Calculated properties

Formula  Case  Method  Result
the transition state of the gas-phase ligand exchange SiHCl3 + SiH2I2 → SiCl3I + SiH3I  singlet path  ωB97X-D3(BJ)  Si-H distance (forming bond) 1.63 Å; Mayer bond order of the forming Si-H bond 0.43
second transition state in the aqueous oxidation of the Si-H bond of Si(GeH3)(SiH3)(OH)-H (a cluster model of SiGe) by H2O2  3 further explicit waters, etchant at 1 mol/L, multistep oxidation; at this point: H-O forms, Si-H breaks, O-O breaks and H transfer  B3LYP-D4/C-PCM  Si(central)–H(leaving) bond length 1.605 Å; imaginary frequency magnitude 586 cm⁻¹